With ωB97M-V on a saddle from the learned potential OrbMol-v2, we obtain for the gas-phase ligand exchange PtF6 + In(CH3)3 → Pt(CH3)F5 + In(CH3)2F (remark: not checked against measurements; DFT didn't confirm this saddle; strong spin-orbit coupling is left out) an electronic energy of the step 1 of 2 transition state on the triplet surface relative to separated reactants of -337.3 kJ mol⁻¹.

Calculations on the homogeneous gas-phase protolytic reaction between WH2Cl4 and H2 producing WH3Cl3 and HCl with ωB97M-V on a saddle from the learned potential OrbMol-v2 (remark: not checked against measurements; DFT didn't confirm this saddle) yield an E_el(TS) − ΣE_el(isolated reactants) for the singlet path of 64.4 kJ mol⁻¹.